In<sub>3</sub>AuCa<sub>3</sub>SiGe in P-6 by MS2 (remark: doubtful: it includes the strain energy of another functional's geometry) => energy of mixing from Ca3AuIn3Ge2 and Ca3AuIn3Si2 in the P-62m structure 0.456 meV/atom